formula, space group, theory, σ_abs/V for a small spherical nanoparticle in water at λ = 400–700 nm [μm²/μm³], σ_abs/V for a small spherical nanoparticle in water at λ = 700–1350 nm [μm²/μm³]
Cu3Ga, P63/mmc, r2SCAN, 25, 1.3
La4Zn3Si5, P-6m2, r2SCAN, 16, 5.6
Ta2BAs, P63/mmc, r2SCAN, 12, 4.9
tetragonal Cu1 Pd5 Sb1, P4/mmm, r2SCAN, 18, 5.3
hexagonal In3 Ir2 Mg3 Pt1, P-62m, r2SCAN, 21, 5.5
tetragonal Co3 Ni1 Rh4, I4/mmm, r2SCAN, 10, 3.2
tetragonal Au2 Mg1 Zr1, P4/mmm, r2SCAN, 23, 5.0
cubic Al12 Au1 Sc4, Im-3m, r2SCAN, 13, 3.9